Calculated properties

At the PBE level, Cu2SeTe (space group P-6m2) shows a D_calc of 7.258 g/cm^3, an avg. NN distance rNN of 2.641 Å, an a-axis lattice constant of 4.052 Å, a lattice parameter c of 5.370 Å and a mean distance d_avg of the 7 nearest atoms from the Cu site of 2.681 Å.

According to r²SCAN, CaHgBiF (space group P4/nmm) has a V/N of 23.2 Å^3/atom.